Computed values

Crystal; Case; experimental value; Functional; Calculated band gap [eV]
zinc-blende ZnTe; +1.5% uniaxial deformation along [111]; unstrained ZnTe (cubic, F-43m): band gap 2.2 eV (298 K); CAM-B3LYP; 4.64